DFT results

Q: What does r2SCAN on HSE06 geometries give for N on O's site next to Zn on Ga's site in beta-Ga2O3 [C2/m] (charge +2, spin 1, on the Ga site with 4 O at a mean 1.84 Å and the O site with 3 Ga at a mean 1.91 Å, about C1 symmetry, nucleus: O with 3 Ga at 1.85 to 1.94 Å, 2.68 Å from the atom with the most spin) (remark: the ground state is unsure)?
A: The nuclear quadrupole coupling constant of ¹⁷O is 5.40 MHz and the local spin population from Voronoi analysis is 0.032 electrons.

Task: estimate the r2SCAN on HSE06 geometries result for Sc on Hf's site next to Ta on Hf's site in HfZrO4 [Pc] (polar orthorhombic phase, Hf and Zr in alternate (001) planes, charge +1, spin 1/2, about C1 symmetry, nucleus: O with 1 Hf at 2.02 Å, 1 Zr at 2.13 Å and 1 Sc at 2.15 Å, 2.68 Å from the atom with the most spin).
Answer: nuclear quadrupole coupling constant of ¹⁷O -0.69 MHz and local spin population from Voronoi analysis 0.079 electrons

Task: estimate the r2SCAN on HSE06 geometries result for a substitutional F impurity at the O site complexed with a substitutional Ga impurity at the Zr site in monoclinic zirconia [P2<sub>1</sub>/c] (charge -1, spin 1/2, on the O site with 3 Zr at a mean 2.09 Å, about C1 symmetry, nucleus: O with 1 Ga at 1.92 Å and 2 Zr at 2.01 to 2.11 Å, 1.92 Å from the atom with the most spin) (remark: this charge is never the stable one).
Answer: nuclear quadrupole coupling constant of ¹⁷O -1.84 MHz and local spin population from Voronoi analysis 0.048 electrons

Task: estimate the r2SCAN on HSE06 geometries result for a substitutional Hg impurity at the Al site in α-alumina (charge +2, spin 1/2, about C1 symmetry, nucleus: O with 3 Al at 1.84 to 1.96 Å and 1 Hg at 2.10 Å, 4.22 Å from the atom with the most spin).
Answer: nuclear quadrupole coupling constant of ¹⁷O -5.47 MHz and local spin population from Voronoi analysis 0.241 electrons

Task: estimate the r2SCAN on HSE06 geometries result for a substitutional Cu impurity at the La site in hexagonal lanthanum oxide (charge -1, spin 1/2, about Cs symmetry, nucleus: O with 1 Cu at 2.05 Å and 3 La at 2.35 to 2.38 Å, 2.05 Å from the atom with the most spin).
Answer: nuclear quadrupole coupling constant of ¹⁷O -3.43 MHz and local spin population from Voronoi analysis 0.104 electrons

Q: What does r2SCAN on HSE06 geometries give for F on O's site next to N on O's site in ZrSiO4 [I41/amd] (charge +1, spin 1/2, about Cs symmetry, nucleus: O with 1 Si at 1.63 Å and 2 Zr at 2.12 to 2.33 Å, 2.99 Å from the atom with the most spin, mean of 2 alike)?
A: The nuclear quadrupole coupling constant of ¹⁷O is -2.69 MHz and the local spin population from Voronoi analysis is 0.014 electrons.

Task: estimate the r2SCAN on HSE06 geometries result for Mg on In's site next to Zr on In's site in bixbyite In2O3 [Ia-3] (charge +1, spin 1/2, on the In site with 6 O at a mean 2.18 Å and the In site with 6 O at a mean 2.19 Å, about C1 symmetry, nucleus: O with 1 Mg at 2.19 Å and 2 In at 2.19 to 2.29 Å, with the most spin).
Answer: nuclear quadrupole coupling constant of ¹⁷O -11.3 MHz and local spin population from Voronoi analysis 0.662 electrons

Task: estimate the DD-PBE0 on HSE06 geometries result for a substitutional Tc impurity at the Ti site in rutile titanium dioxide [P4<sub>2</sub>/mnm] (charge -2, spin 3/2, about Cs symmetry, nucleus: O with 3 Ti at 1.87 to 2.03 Å, 4.58 Å from the atom with the most spin) (remark: this charge is never the stable one; the sign means little, as η is near 1).
Answer: nuclear quadrupole coupling constant of ¹⁷O 1.11 MHz

Task: estimate the r2SCAN on HSE06 geometries result for a substitutional Hf impurity at the Si site complexed with interstitial O in quartz (silica) [P3<sub>2</sub>21] (charge +2, spin 1, about C1 symmetry, nucleus: O with 2 Si at 1.61 to 1.62 Å, 2.57 Å from the atom with the most spin).
Answer: nuclear quadrupole coupling constant of ¹⁷O -5.05 MHz and local spin population from Voronoi analysis 0.020 electrons

Q: What does DD-PBE0 on HSE06 geometries give for a substitutional Ti impurity at the Hf site complexed with N at an interstitial site in monoclinic hafnium oxide (charge 0, spin 1/2, about C1 symmetry, nucleus: O with 1 Ti at 1.94 Å and 2 Hf at 2.05 to 2.11 Å, 2.94 Å from the atom with the most spin) (remark: this charge is never the stable one; the sign means little, as η is near 1)?
A: The nuclear quadrupole coupling constant of ¹⁷O is -1.95 MHz.

Q: What does r2SCAN on HSE06 geometries give for Cu on Ge's site in rutile GeO2 [P42/mnm] (charge +1, spin 2, about C2v symmetry, nucleus: O with 1 Cu at 1.98 Å and 2 Ge at 1.98 to 2.04 Å, 1.98 Å from the atom with the most spin, mean of 2 alike) (remark: not a gapped ground state in this method)?
A: The nuclear quadrupole coupling constant of ¹⁷O is -5.31 MHz and the local spin population from Voronoi analysis is 0.736 electrons.

Task: estimate the r2SCAN on HSE06 geometries result for a substitutional Os impurity at the Ti site in tetragonal strontium titanate [I4/mcm] (charge 0, spin 1, about C1 symmetry, nucleus: O with 1 Os at 1.93 Å, 1 Ti at 2.04 Å and 2 Sr at 2.68 Å, 1.93 Å from the atom with the most spin) (remark: some of the distortion may be the host's own).
Answer: nuclear quadrupole coupling constant of ¹⁷O -3.21 MHz and local spin population from Voronoi analysis 0.183 electrons

Task: estimate the r2SCAN on HSE06 geometries result for a substitutional Ti impurity at the Mg site complexed with a Mg vacancy defect in rock-salt magnesium oxide (charge +2, spin 1, about C2v symmetry, nucleus: O with 6 Mg at 2.08 to 2.14 Å, 2.94 Å from the atom with the most spin, mean of 2 alike) (remark: HSE06, which gave the structure, may spread the hole too far).
Answer: nuclear quadrupole coupling constant of ¹⁷O -0.88 MHz and local spin population from Voronoi analysis 0.041 electrons

Task: estimate the r2SCAN on HSE06 geometries result for a substitutional Tc impurity at the Zn site in zincite (zinc oxide) (charge +1, spin 2, about Cs symmetry, nucleus: O with 3 Zn at 1.95 to 1.98 Å and 1 Tc at 2.19 Å, 2.19 Å from the atom with the most spin).
Answer: nuclear quadrupole coupling constant of ¹⁷O -0.88 MHz and local spin population from Voronoi analysis 0.162 electrons

Task: estimate the DD-PBE0 on HSE06 geometries result for a substitutional Ca impurity at the Y site complexed with a substitutional Hf impurity at the Y site in bixbyite yttrium oxide (charge +1, spin 1/2, on the Y site with 6 O at a mean 2.28 Å and the Y site with 6 O at a mean 2.28 Å, about C1 symmetry, nucleus: O with 4 Y at 2.25 to 2.33 Å, 2.85 Å from the atom with the most spin) (remark: the sign means little, as η is near 1).
Answer: nuclear quadrupole coupling constant of ¹⁷O 0.84 MHz

Task: estimate the r2SCAN on HSE06 geometries result for an oxygen divacancy in IGZO [P2/m] (Ga and Zn ordered in rows, charge +1, spin 1/2, on the O site with 3 In and 1 Zn at a mean 2.12 Å and the O site with 3 In and 1 Zn at a mean 2.12 Å, about C2h symmetry, nucleus: O with 2 Ga at 1.90 to 1.91 Å and 1 Zn at 1.95 Å, 3.21 Å from the atom with the most spin, mean of 2 alike) (remark: this charge is never the stable one).
Answer: nuclear quadrupole coupling constant of ¹⁷O 5.51 MHz and local spin population from Voronoi analysis 0.025 electrons